r2SCAN+DMFT at 600 K, paramagnetic predicts that AlVO₃ in No. 148 (double counting: following, kelvin: 600) has a largest long-lived local moment along one axis in paramagnetic DMFT of 1.93 μ_B.
r2SCAN+DMFT at 600 K with a fixed double counting, paramagnetic gives tetragonal spinel CuCr₂O₄ (double counting: fixed, kelvin: 600) a largest long-lived local moment along one axis in paramagnetic DMFT of 2.86 μ_B.